Within DFT-r2SCAN, tetragonal ScZrTe (space group P4/nmm) is found to have an a of 4.120 Å, a c of 8.050 Å, a calculated density of 6.411 g/cm³, an average distance from each atom to its closest neighbor of 2.914 Å and a shortest interatomic distance of 2.913 Å. Within DFT-HSE06, monoclinic Sr2Cu2HfSe5 (space group C2/m) is found to have an a of 13.53 Å, a lattice parameter b of 4.044 Å, a c of 9.700 Å and a cell angle beta (conventional cell) of 116.7 °.